Calculated properties

Al2Ni [P-3m1] by PET-OMAD-S (machine-learned potential) -> lowest optical phonon at the zone centre (negative if imaginary) 168.2 cm⁻¹
RuCo [C2/m], +1.5% uniaxial strain along [010] by MACE-MPA-0 (machine-learned potential) -> energy relative to the unstrained cell 2.616 meV/atom, uniaxial stress, positive in tension 4.436 GPa
ordered SrHf0.5Zr0.5O3 [Amm2], external pressure of 8 GPa by PET-OMat-S (machine-learned potential) -> volume 14 Å³/atom
NbO5V [Cm], (001)-plane biaxial strain: -1.6% by rSCAN (remark: doubtful) -> hole mass (harmonic mean over directions) 2.100 m_e